Simulation summary

SevenNet-0 (machine-learned potential) gives Cl2HK [I4/mcm] a lowest ω_opt(Γ) (< 0 if imaginary) of -836.9 cm⁻¹. PBEsol predicts that chalcopyrite P2SiZn has a lowest ω_opt(Γ) (< 0 if imaginary) of 100.2 cm⁻¹.